Computed values

cubic perovskite lead metagermanate; vdW-DF3-opt2; N(E) within ~0.4 eV of E_F 0.225 states/eV per atom; G_VRH 107.3 GPa; Young's modulus (Voigt–Reuss–Hill average) 265.8 GPa; second-order elastic constant C11 267.2 GPa; second-order elastic constant C12 120.0 GPa; second-order elastic constant C44 138.2 GPa
copper germanium telluride (Cu2GeTe3) (Cc, no. 9), Bi atom occupying a Ge lattice site, 1 in 6; BLYP; N(E) within ~0.4 eV of E_F 0.315 states/eV per atom
Ga6Te4SeS (Cm, no. 8); rVV10; electron band mass 0.18 m_e
Ba4SbBr5 (C2/m), (010) surface, 9.8 Å film; PBEsol; surface energy σ 0.35 J/m^2
Sc6As2S (C2/m), (110) surface, 3.5 Å film; optPBE-vdW; N(E) within ~0.2 eV of E_F 1.603 states/eV per atom
SrAuGa2Sn (Imm2), (100) surface, 6.5 Å film; mBEEF (remark: doubtful); N(E) within ~0.2 eV of E_F 0.575 states/eV per atom
Pt4NiCuAl9 (Cm, no. 8), neutral Pt vacancy defect (site 1 of 4), 45-atom cell; HSE06; N(E) within ~0.4 eV of E_F 0.349 states/eV per atom
CdHgO2 (R-3m), (11-20) surface, 3.5 Å film; HSE06; theoretical direct band gap 3.408 eV
SrZn2Sn2 (P21/m, no. 11); PBEsol; N(E) within ~0.2 eV of E_F 0.215 states/eV per atom
Mn2CoO6, sheet; PBEsol (remark: doubtful); IP 7.48 eV
NbW3S6Se2 (P-6m2), neutral W vacancy (site 2 of 2), 36-atom cell, from the pure elements; r2SCAN+rVV10; formation enthalpy 5.75 eV
ordered In0.25Ga0.5Al0.25P (P3m1, no. 156), (11-20) facet, 3.9 Å film; BLYP+D3(BJ); electron affinity 3.24 eV
Nb8V (I4/mmm, no. 139), W atom occupying a Nb lattice site (14-fold site), 4.17% W; r2SCAN+SOC; N(E) within ~0.4 eV of E_F 1.344 states/eV per atom
In6Ga2Bi (C2/m), (110) surface, 8.5 Å film; PBEsol; N(E) within ~0.2 eV of E_F 0.406 states/eV per atom
RuRhPt6 (P4/mmm), neutral Ru-on-Rh antisite, 32-atom cell; N12; N(E) within ~0.4 eV of E_F 1.542 states/eV per atom
plutonium(III) bromide (PuBr3) (Cmcm, no. 63); OFR2; largest on-site spin moment 5.006 μ_B
barium zinc oxide (BaZnO2) (Cmcm, no. 63); PBEsol; bulk modulus B 101 GPa
WMo2ReS8 (Cm, no. 8), isolated sheet, 1 layer; r2SCAN+D3(BJ); work function Φ 4.18 eV
SrTiSn3 (P63/mmc), V substituting for Ti, 1 in 6; r2SCAN; N(E) within ~0.4 eV of E_F 0.511 states/eV per atom
TiPdGe (P-62m, no. 189), Pb atom occupying a Ge lattice site (next to 6 Pd and 3 Ti), 16.7% Pb; r2SCAN; unit-cell parameter a 6.701 Å; lattice parameter c 3.755 Å; ⟨d_NN⟩ (dopant site, 9-fold coordination) 2.784 Å; ΔV_atom/V_atom 4.380 %
ordered InP0.5As0.5 (Pmn21, no. 31), (0 1 0) facet, 17.0 Å film; rev-vdW-DF2 (remark: doubtful: it includes the strain energy of another functional's geometry); surface energy σ 0.59 J/m^2
Ca2AgGaN (P21/m), (001) surface, 14.7 Å film; vdW-DF-C09; N(E) within ~0.2 eV of E_F 0.343 states/eV per atom
AlMg2SbO6 (R3); TASK; theoretical energy band gap 4.96 eV
Nb2Cu3Al (P63/mmc), (10-10) surface, 8.5 Å film; r2SCAN+D3(BJ); net magnetic moment μ 0.08 μ_B/atom